DFT results

crystal, theory, segregation energy per defect [eV], interfacial energy of the grain boundary [J/m2], excess free volume [Å], specific resistance AR [fΩ m²]
Ru (10-11) grain boundary with substitutional S at both the loose and tight sites in a 2-fold supercell, "r2SCAN (relaxing)", -1.05, -0.695, 1.24, 1.029